- SrAg$_{2}$CoF$_{8}$ (#1): r²SCAN+U energy above hull 26 meV/atom, density 5.18 g/cm³